With r2SCAN meta-GGA, we obtain for an O atom (neighbours Ga at 1.82 Å (which has 4 O), Ga at 1.83 Å (4 O), Ga at 1.85 Å (4 O)) in non-crystalline Ga2O3 (quenched structure 3, no defects) (remark: not checked against measurements; a learned potential made the glass) an initial-state O 1s binding-energy shift (relative to its element's mean in the defect-free film) of 0.23 eV.
Calculations on Bi2GaLa (space group P6/mmm, #191) (at the r2SCAN equilibrium geometry) with r2SCAN meta-GGA (remark: without dispersion, so weakly bound layers or chains may lie too far apart) yield a ballistic conductance per area (across the (0001) plane) of 0.329 ×10¹⁵ S/m², a ballistic conductance per area (across the (10-10) plane) of 0.174 ×10¹⁵ S/m², a ballistic conductance per area (across the (11-20) plane) of 0.173 ×10¹⁵ S/m² and a ballistic conductance per area (across the (10-11) plane) of 0.313 ×10¹⁵ S/m².
Calculations on gaseous IF2 (name: iodine difluoride) with CCSD(T)//ωB97X-D3(BJ) (remark: not checked against measurements) yield a vertical ionization energy of 11.04 eV, an adiabatic ionization energy of 9.74 eV, a vertical electron affinity of 3.46 eV, an adiabatic electron affinity of 4.04 eV and an anion vertical detachment energy of 4.17 eV.
With RPBE ΔSCF on r2SCAN+rVV10 geometries, we obtain for a surface Ti atom (bonded to 6 N; 3.4 Å below the surface's top heavy atom; one of 12 alike) of TiN(111), with a full layer of O in the places of the next N (remark: its lab check passed, but had no case like this; an idealized termination; its calibration, in a metal, may not carry over) a core-level Ti 2p3/2 binding energy (from the Fermi level, calibrated to one measured line) of 454.68 eV.
Calculations on gaseous TaH (name: tantalum monohydride) with r2SCAN-D4//ωB97X-D3(BJ) (remark: not checked against measurements; includes a large, rough spin-orbit shift; a ground state's spin is unsure) yield a vertical ionization energy of 7.21 eV and an adiabatic ionization energy of 7.21 eV.
With ωB97M-V//ωB97X-D3(BJ), we obtain for gaseous FeH2(CO)2 (name: dicarbonyldihydridoiron) a change in the cation's energy on relaxing from the neutral's geometry (the cation is rearranged) of -2.63 eV.
Calculations on H on Se's site in zinc-blende ZnSe (space group F-43m) with r2SCAN meta-GGA yield a Bader charge of the H atom (defect charge +1) of -0.44 e and a Bader charge of the H atom (defect charge -1) of -0.45 e.
With r2SCAN meta-GGA, we obtain for W_Hf in baddeleyite-type HfO2 (overall spin moment 2 μB when the defect charge is -2, 1 μB when it is -3, metastable arrangement when it is -3) (remark: one charge is never the lowest (negative U); the same atoms are lower as another defect; one charge would lose its carrier to a band; this method missed its lab check) a transition level above valence band (-2/-3) of 4.74 eV and a transition level below conduction band (-2/-3) of -0.16 eV.